Calculated properties

formula  space group  method  shortest Sc–neighbor distance in the first coordination shell [Å]  maximum first-shell bond length around scandium [Å]
Sc₂SeTe₂  No. 9  HSE06  2.708  3.044
monoclinic wolframite NbO₄Sc  -  r²SCAN  2.062  2.195
Ga₂In₃N₈Sc₃  No. 10  r²SCAN  2.207  2.292
LaScTa2O8  C2  r²SCAN  2.167  2.542
O₄ScV  No. 13  r²SCAN  2.088  2.396